When Ge9As2Te9 in R3m is calculated with r²SCAN+rVV10, the cell volume per atom is 27.6 Å3/atom.